Computed values

crystal	system	functional	remark	result
sapphire (Al2O3)	lanthanum on the aluminum site, charge +2, spin 1, about C1 symmetry, nucleus: O with 3 Al at 1.87 to 1.95 Å, 1 O at 2.12 Å and 1 La at 2.22 Å, 2.12 Å from the atom with the most spin	HSE06 hybrid DFT	-	a_iso(¹⁷O) -35.6 MHz; anisotropic part b of the ¹⁷O hyperfine interaction (A∥ = a_iso + 2b) -27.9 MHz; eQV_zz/h at the ¹⁷O nucleus -4.82 MHz; asymmetry parameter of the electric-field-gradient (EFG) tensor 0.37; integrated spin magnetization in the atom's Voronoi volume 0.327 electrons; net s-electron spin within the atom's projector augmented-wave sphere 0.011 electrons
α-quartz SiO2	chromium on the silicon site, charge +1, spin 1/2, about C2 symmetry, nucleus: O with 2 Si at 1.60 to 1.62 Å, 3.54 Å from the atom with the most spin, mean of 2 alike	HSE06 hybrid DFT	-	a_iso(¹⁷O) -1.38 MHz; anisotropic part b of the ¹⁷O hyperfine interaction (A∥ = a_iso + 2b) -0.48 MHz; eQV_zz/h at the ¹⁷O nucleus -5.35 MHz; asymmetry parameter of the electric-field-gradient (EFG) tensor 0.26; integrated spin magnetization in the atom's Voronoi volume 0.001 electrons; PAW-sphere p spin population of the atom 0.001 electrons
monoclinic HfO2	silicon on the hafnium site, charge +1, spin 1/2, about C1 symmetry, nucleus: O with 3 Hf at 2.07 to 2.19 Å and 1 O at 2.19 Å, with the most spin	r2SCAN on HSE06 geometries	in a test radical the isotropic part was over 25% off the all-electron value	a_iso(¹⁷O) -93.1 MHz; anisotropic part b of the ¹⁷O hyperfine interaction (A∥ = a_iso + 2b) -78.0 MHz